First-principles data

We ran GGA-PBEsol on magnesium silver tin selenide (MgAg2SnSe4) (P-42m) (under uniaxial strain of -1.5% in the [001] direction) and found that its density of electronic states g(E) within roughly 0.2 eV on either side of the Fermi level is 0.091 states/eV per atom, its elastic strain energy is 0.439 meV/atom and its uniaxial stress (+ tensile, − compressive) is -0.345 GPa.
We ran GGA-PBEsol on intermetallic Sc4HfTaCo6 (I4/mmm) and found that its magnetic moment is 0.21 Bohr magnetons per atom.
We ran r²SCAN on calcium nickel silicide (CaNiSi2) (R-3m) and found that its ρ0λ within the basal plane is 13.91 10⁻¹⁶ Ω m² and its c-axis resistivity scaling figure of merit (ρ0λ) is 23.40 10⁻¹⁶ Ω m².
We ran DD-RSH-CAM on CsSrCO3F (P-6m2) and found that its calculated Eg^dir is 9.076 eV.
When tantalum niobium boride (TaNb2B6) (R-3m) is calculated with HISS+SOC, the calculated band gap Eg is 0.00 eV.
When Tl2FBr (R-3m) is calculated with HSE, the heat of formation is -1.32 eV atom⁻¹.
When hcp argon (P63/mmc) (at 2 GPa) is calculated with PET-OMat-S+D3(BJ) (machine-learned potential), the minimum optical phonon frequency ω_min at the Γ point (imaginary modes negative) is 49.23 1/cm.
We ran PET-OMat-S (machine-learned potential) on TaV2Ru3Co3Pt3 (P-1) and found that its volume is 13.5 Å^3/atom.
We ran GGA-PBEsol on Sc2SbTe (P4/mmm) and found that its lattice constant a is 4.107 Å, its c is 5.798 Å, its density is 5.761 g/cc and its mean nearest-neighbour (NN) spacing is 2.899 Å.
We ran MS-B86bl on dimanganese phosphide (P4/nmm) (remark: not the ground state) and found that its density of electronic states g(E) within roughly 0.2 eV on either side of the Fermi level is 0.378 states/eV per atom, its near-EF spin polarization is -30.00 % and its highest spin magnetic moment among all atomic sites is 3.110 μB. When Mn2P (hexagonal, P-62m) is measured, the ordered moment is 1.68 μB (for Mn, 4.2 K, Mn II site).
We ran r²SCAN on intermetallic LaAg2Al2 (I4/mmm) (remark: without LO-TO splitting) and found that its highest-frequency Γ mode without LO–TO splitting is 336 1/cm.
When Mg3Sn3S2Se4 (P-3m1) is calculated with r²SCAN, the calculated band gap Eg is 0.00 eV.
We ran GGA-PBEsol on CdCoOS (P4/nmm) and found that its magnetic moment is 0.22 Bohr magnetons per atom.
We ran DFT-LDA on BaSb2Te4 (R-3m) and found that its Hill-averaged shear modulus GH is 24.65 GPa, its polycrystalline Young's modulus (Hill) is 62.86 GPa, its elastic constant C11 is 75.76 GPa, its elastic constant C12 is 20.74 GPa and its elastic constant C13 is 38.98 GPa.
When MgVI4 (R-3m) (+1.2% uniaxial strain along [11-20]) is calculated with r2SCAN+D3(BJ), the magnetic moment is 0.50 Bohr magnetons per atom.
We ran GGA-PBEsol on intermetallic Ti2NbAl5 (Pmmm) (remark: without LO-TO splitting) and found that its highest-frequency Γ mode without LO–TO splitting is 361 1/cm.
When barium aluminum silicide (Ba2Al3Si) (P-6m2) is calculated with r²SCAN, the room-temperature resistivity is 86.9 micro-ohm cm.
When Hg4STe3 (R3m) is calculated with r²SCAN, the density is 7.642 g/cc, the mean nearest-neighbour (NN) spacing is 2.739 Å, the lattice constant a is 4.540 Å, the c is 44.45 Å and the average distance from the Hg site to its 4 nearest neighbors is 2.783 Å.
When hafnium zirconium ruthenium antimonide (HfZrRu2Sb2) (P-4m2) (+2.4% strain along [110], no Poisson relaxation) is calculated with vdW-DF3-opt1, the density of electronic states g(E) within roughly 0.2 eV on either side of the Fermi level is 1.336 states/eV per atom, the elastic strain energy is 7.437 meV/atom and the uniaxial stress (+ tensile, − compressive) is 4.992 GPa.
When AlBN2 (R3m) (at 6 GPa) is calculated with r²SCAN, the volume is 8.0 Å^3/atom.
We ran MS-B86bl on ZrTi2Se3H3I3 (Cm) (remark: doubtful) and found that its electron effective mass m* is 0.99 m0.
We ran PET-OMAD-S (machine-learned potential) on intermetallic CuAg3In (Cm) and found that its volume is 16.4 Å^3/atom.
We ran r²SCAN on HfZr2ScGa4Sb4 (Imm2) and found that its density of electronic states g(E) within roughly 0.4 eV on either side of the Fermi level is 0.547 states/eV per atom, its Γ-point frequency of the computational cell's topmost phonon branch is 257.9 1/cm and its ΔE_mix vs. I4mm HfSc3Ga4Sb4 and I4mm HfZr3Ga4Sb4 is 11.17 meV/atom.
When sodium zinc arsenide (Na4ZnAs2) (R-3m) (ε_biax = -0.8% in the (0001) plane) is calculated with r²SCAN, the volume is 26.4 Å^3/atom.